DFT results

Within r2SCAN, cubic Ti2C (Fd-3m) (face: (1 0 0), rich: C) is found to have a surface energy of the lowest termination of (100) at the C-rich limit of 2.07 J/m² and a work function of the lowest termination of (100) at the C-rich limit of 3.82 eV.